Simulation summary

r2SCAN run on TaAgCo2 [P4/mmm] finished: average Fermi velocity = 4.242 10⁵ m/s
PBEsol run on Ni2CaAs2 [I4/mmm], keeping the BaNi2As2 lattice finished: average nearest-neighbor distance = 2.566 Å, average nearest-neighbor distance at the 16-coordinate Ca site = 3.447 Å
PBEsol run on Ti2CGe MAX phase [P63/mmc] finished: cell volume per atom = 13.0 Å3/atom
PET-OMAD-S (machine-learned potential) run on Ag4Sc [I4/m] finished: Hill shear modulus = 41.58 GPa, isotropic Young's modulus in the Voigt–Reuss–Hill (VRH) scheme = 110.7 GPa, C11 = 145.5 GPa, C12 = 82.55 GPa, C13 = 96.70 GPa, C33 = 136.2 GPa